{"formula": "orthorhombic TiNbSi4", "sg": "#22", "case": "(110) surface, 8.3 Å thick film", "xc": "PBEsol", "mean distance to the nearest neighbour [Å]": 2.508, "distance between the film's outermost nuclei [Å]": 7.207, "shortest distance between two atoms [Å]": 2.468}
{"formula": "monoclinic SnSSe", "sg": "#11", "xc": "PBE+D3(BJ)", "calculated smallest direct gap [eV]": 0.888}
{"formula": "half-Heusler TiPtGe", "case": "Cu-on-Pt substitution (CuPt), substituted fraction x = 1/8", "xc": "PET-OMat-S+D3(BJ) (machine-learned potential)", "substitution energy [eV]": 1.9}
{"formula": "orthorhombic TiVS2", "sg": "#26", "xc": "PBEsol", "lattice constant a [Å]": 3.256, "lattice constant b [Å]": 5.782, "lattice constant c [Å]": 5.884, "density [g/cm³]": 4.885, "mean distance to the nearest neighbour [Å]": 2.339, "shortest distance between two atoms [Å]": 2.330}
{"formula": "monoclinic Mg4In8SbAs3", "sg": "#8", "xc": "PET-OMat-S (machine-learned potential)", "shear modulus (Hill average) [GPa]": 7.03, "Young's modulus (Hill average) [GPa]": 19.62, "highest zone-centre vibration of the computed cell [cm⁻¹]": 252.2}
{"formula": "rhombohedral MnBi2Se2Te2", "sg": "#166", "xc": "LDA", "calculated band gap [eV]": 0.2}
{"formula": "tetragonal Co2HfSi2", "sg": "#139", "xc": "MACE-MPA-0 (machine-learned potential)", "formation energy [eV/atom]": -0.8}
{"formula": "FeCoPt2", "sg": "Pmmm", "case": "(110) surface, 4.3 Å film", "xc": "BLYP", "density of states within about 0.2 eV of the Fermi level [states/eV per atom]": 1.060, "spin polarisation near the Fermi level [%]": -55.92, "largest spin moment on one atom [μB]": 3.124}
{"formula": "monoclinic PbGeS3", "sg": "#14", "case": "freestanding sheet, 2-layer", "xc": "rev-vdW-DF2", "electron affinity [eV]": 4.3}
{"formula": "trigonal HfSeTe", "sg": "#156", "case": "freestanding sheet, 2-layer", "xc": "PBE+D3(BJ)", "cleavage energy [J/m2]": 0.5}
{"formula": "orthorhombic IrCo2NiAl4", "sg": "#47", "case": "Cu-on-Co substitution (CuCo) (site 1 of 2), 25% Cu doping", "xc": "TPSS", "density of states within about 0.4 eV of the Fermi level [states/eV per atom]": 0.424, "spin polarisation near the Fermi level [%]": 3.01, "net spin moment of the cell [μB]": 0.839, "largest spin moment on one atom [μB]": 0.369}
{"formula": "orthorhombic ordered Mg0.5Cd0.5Se", "sg": "#31", "case": "(110) surface, 7.6 Å thick film", "xc": "PBE", "remark": "doubtful: it includes the strain energy of another functional's geometry", "surface energy [J/m2]": 0.7}